Computed values

crystal  symmetry  case  method  remark  result
a-InGaZnO (In:Ga:Zn = 1:3:6)  -  O atom (neighbours Ga at 1.86 Å (which has 4 O), Ga at 1.89 Å (4 O), In at 2.17 Å (7 O); 3.36 Å from the defect) at an O vacancy (charge +2; the missing O was bonded to 1 Ga and 2 Zn; nearest metals Zn at 2.3 Å, Zn at 2.4 Å, Zn at 2.9 Å, Ga at 3.0 Å and Ga at 3.1 Å), 1 eV broadening, energy scale calibrated to ZnO's measured peak  r2SCAN with a full core hole  not checked against measurements; a learned potential made the glass; includes a lasting rearrangement of the glass  X-ray absorption cross-section σ at O K-edge peak 1 of 3 1.44 Mb; maximum cross-section σ<sub>max</sub> of O K-edge absorption peak 2 of 3 0.93 Mb; O K-edge XANES intensity at the top of peak 3 of 3 (as a cross section) 0.39 Mb
orthorhombic Hf0.5Zr0.5O2(100) on amorphous SiO2  -  O atom (bonded to 3 Si at 1.75 to 1.87 Å; 1.7 Å from the defect's centre; 4.4 Å into the amorphous SiO2 from the interface) at an O vacancy (charge +2; 5.7 Å into the amorphous SiO2 from the interface) in a stack  HSE06  one small model of the interface; the alloy is an ordered stand-in; includes a wider rearrangement of the stack  ground-state IAO charge of O -0.84 e
the reaction HCOOH* → HCOO* + H* on Ru(0001) precovered with 5.9 O per nm²  -  1.02 nm² cell  optB88-vdW//rev-vdW-DF2  the same calculation in rev-vdW-DF2 missed its lab check on clean surfaces' barriers; any barrier to entering the layer is left out  E<sub>TS</sub> relative to the gas-phase reactant -0.47 eV
lone iron adatom on Fe(110)  -  -  RPBE  the same calculation in r2SCAN+rVV10 missed its lab check on metal adatoms  adsorption energy relative to the free atom (negative = bound) -3.574 eV
Zn<sub>2</sub>SnO<sub>4</sub> (P<sub>4122</sub>) doped to 3.1×10²¹ cm⁻³ with Mo on the Zn sublattice (12.5% of sites)  -  periodic array of neutral dopants, site beside 6 O, at the undoped r2SCAN lattice, no spin-orbit coupling  TASK on r2SCAN geometries  not checked against measurements; the valence band edge is ill-defined  average majority-spin Mo d-level energy in the conduction band above the valence-band edge 5.99 eV; bottom of the majority-spin molybdenum d band within the conduction band above the valence-band edge 5.15 eV; top of the molybdenum d level, majority spin, in the conduction band, above the valence band edge 6.43 eV; occupancy of the majority-spin Mo d-like state in the CB 0.0 %; Mo site-projected fraction of the majority-channel Mo d-like CB states 43 %
NH<sub>2</sub>NH on EtCp-precovered Rh(111) (1.9 EtCp/nm²)  -  1.57 nm² cell  optB88-vdW//rev-vdW-DF2  the same calculation in rev-vdW-DF2 missed its lab check on clean surfaces; the clean surface's cell may differ in width  adsorption energy relative to that on the clean surface (positive = destabilized) 0.50 eV
a-InGaZnO (In:Ga:Zn = 2:1:2)  -  O atom (neighbours Zn at 2.01 Å (which has 4 O), In at 2.03 Å (4 O), In at 2.10 Å (5 O)), defect-free, quenched sample 6, 1 eV broadening, energy scale calibrated to ZnO's measured peak  LAK with a full core hole on r2SCAN geometries  such values missed their lab check; a learned potential made the glass  rising-edge energy at 0.25 Mb in the O K-edge absorption spectrum 530.91 eV; centre of gravity of the oxygen K-edge X-ray absorption spectrum over 528–548 eV 538.38 eV; O K-edge XANES peak energy (peak 1 of 4) 532.2 eV; position of the 2nd of 4 oxygen K-edge absorption peaks 538.2 eV; O K-edge XAS peak energy E<sub>peak</sub> (3rd of 4) 543.5 eV; position of the 4th of 4 absorption peaks at the O K edge 546.5 eV
wurtzite AlN  P6<sub>3</sub>mc, hexagonal  Si incorporated on the Al sublattice next to a native N interstitial, charge +1, Cs symmetry, local vibrational mode: the 2nd highest of 2, mostly of atoms other than the defect's N and Si, in a phonon gap  HSE06 at r2SCAN's lattice  its lab check passed, but had no case like this  harmonic vibrational frequency 605 cm^-1
amorphous Ga2O3  -  O atom (bonded to 3 Ga at 1.81 to 1.96 Å), defect-free, quenched sample 8  r2SCAN  such values missed their lab check; a learned potential made the glass  ¹⁷O NMR quadrupolar coupling parameter C_Q 5.80 MHz; asymmetry parameter of the nuclear quadrupole interaction 0.40
a-InGaZnO (In:Ga:Zn = 1:1:2)  -  In atom (bonded to 6 O; 2.71 Å from the defect) at interstitial H (charge -1; as a hydroxyl; nearest metals Zn at 2.4 Å, In at 2.6 Å, In at 2.7 Å, Ga at 2.9 Å and Zn at 2.9 Å)  r2SCAN  not checked against measurements; a learned potential made the glass; it may ionize in a larger cell; metals trap two of the electrons, and in HSE06 such forms are almost never as stable as charge +1; includes a lasting rearrangement of the glass; without the cell's charged background, about 0.2 eV higher per unit of positive charge; with the core hole its sign may differ  In 1s BE shift (initial state only) vs. mean In BE of the defect-free film 0.39 eV; initial-state In 1s core-level shift (CLS) from the same atom's binding energy in the pristine structure 0.43 eV
Hf(NH2)Cp2Cl adsorbed on Hf/N-terminated HfN(100)  -  -  rev-vdW-DF2  -  shortest Hf–N bond length between adsorbate and surface 2.27 Å; shortest Hf_ads–Hf_surf distance 3.19 Å; shortest C–Hf bond length between adsorbate and surface 2.44 Å; shortest Cl–Hf bond length between adsorbate and surface 2.59 Å; shortest N–Hf bond length between adsorbate and surface 2.26 Å; maximum Hf-C bond length within the adsorbate 2.77 Å
amorphous Ga-Zn oxide (Ga:Zn = 1:5)  -  O atom (bonded to 2 Ga and 2 Zn at 1.88 to 2.18 Å), defect-free, quenched sample 4  HSE06 on r2SCAN geometries  such values missed their lab check; a learned potential made the glass; the sign means little, as η is near 1  ¹⁷O NMR quadrupolar coupling parameter C_Q -2.62 MHz
CO(ads) on O-precovered Ir(211) with an O areal density of 9.1 × 10^14 cm⁻²  -  1.09 nm² cell  r2SCAN+rVV10//rev-vdW-DF2  the same calculation in rev-vdW-DF2 missed its lab check on clean surfaces; the layer has a lower arrangement that the search missed; the search may have missed a lower arrangement of the layer  chemisorption or physisorption energy (negative if bound) -2.19 eV; adsorption energy relative to that on the clean surface (positive = destabilized) 0.53 eV
S diffusion along the coincidence interface of Ir(111) with Al-terminated α-Al<sub>2</sub>O<sub>3</sub>(0001)  -  matched at 3:1 surface cells, rotated by 30°, Al2O3 strained by -1.1% and -1.1%  PBEsol  the same calculation in r2SCAN missed its lab check; an idealized interface; the cell's two interfaces act on each other across the thin layer  S_Ir–V_Ir pair migration barrier along [-101] 2.14 eV; S_Ir–V_Ir pair migration barrier along [1-21] 2.14 eV; sulfur interstitial or interstitialcy migration barrier in the [-101] direction 1.26 eV; sulfur interstitial or interstitialcy migration barrier in the [1-21] direction 1.26 eV
CMo<sub>2</sub>  Pbcn, orthorhombic  Y in solid solution, rich limits set by the pure elements or spontaneous vacancies, ignoring other compounds  PBEsol on r2SCAN geometries  the same calculation in r2SCAN missed its lab check  equilibrium activation energy Q for diffusion via Mo vacancies in the Mo-rich limit, measured from its lowest-energy site 5.45 eV; equilibrium activation energy for diffusion by the Mo vacancy mechanism, relative to its most stable site (C-rich limit) 5.14 eV
amorphous In-Zn mixed oxide with a molar In-to-Zn ratio of 5:1  -  O atom (bonded to 1 In and 3 Zn; 3.07 Å from the defect) at an O vacancy (charge +2; the missing O was bonded to 1 In and 2 Zn; nearest metals Zn at 2.0 Å, Zn at 2.1 Å, In at 2.3 Å, Zn at 3.2 Å and In at 3.6 Å)  HSE06 on r2SCAN geometries  such values missed their lab check; a learned potential made the glass  ¹⁷O NMR quadrupolar coupling parameter C_Q -3.34 MHz